{"formula": "trigonal Zr₂S₃Te", "sg": "P3m1, No. 156", "case": "biaxially strained by +3% in the ordered crystal's own (0001) plane", "xc": "DFT-LDA", "remark": "doubtful: the average over energy may be far from the value at the Fermi level itself, and can even change the other way", "density of states N(E) averaged over approximately EF ± 0.4 eV [states/eV per atom]": 0.528}